Simulation summary

compound	symmetry	functional	calculated VBM–CBM gap [eV]
SrCaCl2F2	P4mm, tetragonal	r2SCAN+rVV10	6.28